Simulation summary

[r2SCAN] low-density amorphous InGaZnO₄ (5.53 g/cm³), O atom (bonded to 2 In and 1 Zn at 1.97 to 2.07 Å), defect-free, quenched sample 6 (remark: such values missed their lab check; a learned potential made the glass): ¹⁷O quadrupole coupling C_Q (eQV_zz/h) = 4.80 MHz, η (EFG) = 0.53